Computed values

Q: What does DFT-LDA give for the (100) surface of TiNbO4 (Cmmm) (13.4 Å film)?
A: The work function is 5.20 eV.

Task: estimate the r2SCAN meta-GGA result for the (10-10) surface of δ-AuSn (P63/mmc) (7.5 Å film).
Answer: work function 4.29 eV

Task: estimate the DFT (PBEsol) result for a film, in (0001) orientation, of copper (approximately 13 Å thick).
Answer: work function 4.82 eV

Q: What does r2SCAN meta-GGA give for the TiNbGe₂Si₂ (100) surface (C2, No. 5) (slab thickness = 6.4 Å)?
A: The work function is 4.26 eV.

Task: estimate the DFT (PBE) result for the TiMoCu₂ (100) surface (Pmn2₁, No. 31) (slab thickness = 4.4 Å) (remark: doubtful).
Answer: work function 4.32 eV

Task: estimate the DFT (PBE) result for the AuAgAl (112̄0) surface (R3m, No. 160) (slab thickness = 5.9 Å).
Answer: work function 4.27 eV

Q: What does r2SCAN meta-GGA give for a nanosheet of Hf₂P₃I₃ (Pm, No. 6) (3L) (remark: doubtful)?
A: The work function is 4.20 eV.

Q: What does DFT (PBE) give for the ZrPtSi (010) surface (Pnma, No. 62) (slab thickness = 5.9 Å)?
A: The work function is 4.40 eV.

Task: estimate the DFT (PBEsol) result for the W₃Ge₂Si₄ (100) surface (Fmm2, No. 42) (slab thickness = 4.6 Å).
Answer: work function 4.77 eV

Task: estimate the r2SCAN+D3(BJ)-ATM result for the (100) surface of HfTiGeSi3 (C2) (4.3 Å film).
Answer: work function 4.12 eV

Q: What does DFT (PBE) give for the (010) surface of VCoSi (Pnma) (7.1 Å film)?
A: The work function is 4.69 eV.

Q: What does DFT (PBE) give for a nanosheet of ScNbS₄ (P2/m, No. 10) (1 ML)?
A: The work function is 6.24 eV.

Q: What does DFT (PBEsol) give for a sheet of WTe2?
A: The work function is 4.47 eV.

Q: What does r2SCAN meta-GGA give for the Hg₃Li (0001) surface (P6₃/mmc, No. 194) (slab thickness = 12.0 Å)?
A: The work function is 3.81 eV.

Q: What does DFT (PBEsol) give for the (11-20) surface of TiNbC2 (R-3m) (6.2 Å film)?
A: The work function is 4.00 eV.

Task: estimate the DFT (PBE) result for the L12 Fe₃Ni (111) surface (slab thickness = 8.0 Å).
Answer: work function 4.68 eV